DFT (PBEsol) run on ordered Bi2S1.5Te1.5, sheet, +2% uniaxial strain in its plane, at right angles to a shortest lattice vector finished: conduction-band effective mass = 0.11 m_0
SCAN run on GaSc3Y3N7 [R3m, #160] finished: conduction-band effective mass = 0.32 m_0
vdW-DF2 run on AlB3N4 [Pmm2], at 6 GPa finished: conduction-band effective mass = 0.94 m_0
PBE+U run on ZnCa3F8 [Cmmm, #65], -3.6% biaxial strain in the (100) plane finished: conduction-band effective mass = 0.59 m_0
DFT (PBEsol) run on Hf2SrBaO6 [P4/mmm, #123], +2% biaxial strain in the (100) plane, other dimensions held finished: conduction-band effective mass = 0.48 m_0
DFT (PBE) run on GeTi3O8 [Cmmm] finished: conduction-band effective mass = 0.86 m_0
DFT (r2SCAN) run on Cd6TeS3Se2 [Cm, #8], +1% biaxial strain in the (001) plane finished: conduction-band effective mass = 0.12 m_0
PBEsol+D3(BJ) run on SnSiGe2O8 [P2/m], +3.38% shear strain between [001] and [010] (remark: doubtful: the differences between the cells may be largely numerical noise or rounding) finished: conduction-band effective mass = 0.24 m_0
DFT (LDA) run on SnSi2O6 [C222], at 2 GPa finished: conduction-band effective mass = 0.62 m_0
DFT (PBEsol) run on Cr2CaO4 [Imma, #74] (remark: doubtful) finished: conduction-band effective mass = 2.50 m_0
DFT (r2SCAN) run on Hf2SrBa3O8 [Amm2, #38] finished: conduction-band effective mass = 0.55 m_0
DFT (PBE) run on Ge5HfN8 [R-3m] finished: conduction-band effective mass = 0.16 m_0